compound  space group  case  theory  remark  result
ordered Na0.5Li0.5YF4  No. 63  neutral V_F defect (next to 2 Y), cell size N_atoms = 24  DFT (LDA)  -  net spin moment of the cell 1 μB; largest spin moment on one atom 0.350 μB
ordered CaSe0.8Te0.2  No. 87  neutral H_i defect, cell size N_atoms = 30  SCAN+rVV10  -  net spin moment of the cell 1 μB; largest spin moment on one atom 0.226 μB
ordered In0.2Ga0.8N  No. 8  Mn_Ga defect (site 3 of 4), 1 out of 12  optB88-vdW  -  net spin moment of the cell 4 μB; largest spin moment on one atom 3.548 μB
rhombohedral perovskite KNbO3  -  Pb_Nb defect, 1 out of 7  DFT-PBEsol  -  net spin moment of the cell 0.990 μB; largest spin moment on one atom 0.072 μB
InAlO3  No. 146  neutral V_Al defect (site 1 of 2), cell size N_atoms = 40  r²SCAN-L  -  net spin moment of the cell 3 μB; largest spin moment on one atom 0.476 μB
SrZrO3  Pnma  P substituting for O (site 2 of 2), 4.17% P  DFT-PBEsol  -  net spin moment of the cell 1 μB; largest spin moment on one atom 0.442 μB
Sr3Ga3Si2SbO14  P321  Cd substituting for Ga, 1 in 6  DFT-PBEsol  -  net spin moment of the cell 1 μB; largest spin moment on one atom 0.193 μB
paratellurite (TeO2)  -  W_Te defect, 1 out of 8  DFT-PBEsol  -  net spin moment of the cell 2 μB
rock-salt BaO  -  Hf_Ba defect, 1 out of 16  hybrid DFT (HSE06)  doubtful  net spin moment of the cell 0.248 μB; largest spin moment on one atom 0.005 μB
scheelite-type BaMoO4  No. 88  Co_Mo defect, 1 out of 4  DFT-PBEsol  -  net spin moment of the cell 1 μB; largest spin moment on one atom 0.499 μB
Cs3AgF4  No. 71  neutral V_Cs defect (8-fold site), cell size N_atoms = 32  DFT (r2SCAN)  -  net spin moment of the cell 1 μB; largest spin moment on one atom 0.294 μB
Na4UO5  I4/m  Nb substituting for U, 1 in 4  LDA+U  -  net spin moment of the cell 0.981 μB; largest spin moment on one atom 0.162 μB